Computed values

ordered Mo0.25W0.75O3 in Cm, monoclinic
functional: r2SCAN+rVV10
energy relative to the composition-weighted average of MoO3 and WO3 in their P21/m forms: 1.880 meV atom⁻¹